Simulation summary

r²SCAN on r²SCAN+rVV10 geometries gives a surface O atom (bonded to 2 Hf, and to Hf of the adsorbate; 0.8 Å below the adsorbate-free surface's top heavy atom; one of 2 alike) beside the adsorbed product of the step O-HfCl3* + H2O → O-HfCl2(OH)* + HCl (earlier: HfCl4 binds at O-H and loses Cl as HCl) on hydroxylated monoclinic HfO2(001) surface (7.6 bridging OH/nm²) (adsorbed at a surface density of 0.95 × 10¹⁴ per cm²) (remark: the product may have lower forms) a net Bader charge of the oxygen atom in the ground state of -1.30 e, a Bader charge of O with the core hole (hole charge included) of -0.79 e and an initial-state O 1s CLS range over like atoms (max − min) of 0.23 eV. r2SCAN meta-GGA predicts that chlorine substituting for oxygen adjacent to silicon substituting for zirconium in baddeleyite (ZrO2) (charge +1, on the O site with 3 Zr at 2.05 to 2.16 Å, atom: O with 1 Si at 1.71 Å and 3 Zr at 2.14 to 2.32 Å, 1.7 Å from the defect) has a net Bader charge on O in the ground state of -1.48 e and an O Bader charge variation ΔQ with respect to the perfect lattice of -0.12 e.